Formula	Functional	Remark	Dimer formation energy from two monomers per dimer, negative if bound [eV]
gaseous In(CH3)3	RPBE//r²SCAN+rVV10	only r2SCAN+rVV10 has a lab check's verdict	0.20
gaseous AlH3	rev-vdW-DF2//r²SCAN+rVV10	only r2SCAN+rVV10 has a lab check's verdict	-1.59
gaseous Ga(C2H5)3	rev-vdW-DF2//r²SCAN+rVV10	only r2SCAN+rVV10 has a lab check's verdict	-0.26